crystal  space group  system  functional  result
MgZnAsI  No. 156  -  PBE+D3(BJ)  B0 27 GPa
ordered Sn0.5Si0.5O2  No. 216  -  DFT-PBE  arithmetic mean of the Voigt and Reuss shear moduli 22.23 GPa; E_VRH 62.27 GPa; elastic stiffness coefficient c11 118.8 GPa; elastic stiffness coefficient c12 96.69 GPa; elastic stiffness coefficient c44 35.39 GPa
AlGaB4N6  Pm  -1% biaxial strain in the (001) plane  DFT-PBEsol  V/N 7.4 Å3/atom
NiCu3  R-3m  -  DFT-PBEsol  bare c-axis plasma frequency ωp,c 6.056 eV; direction-averaged ρλ 7.353 10⁻¹⁶ Ω m²; basal-plane ρλ 6.519 10⁻¹⁶ Ω m²; ρλ product along [001] 9.883 10⁻¹⁶ Ω m²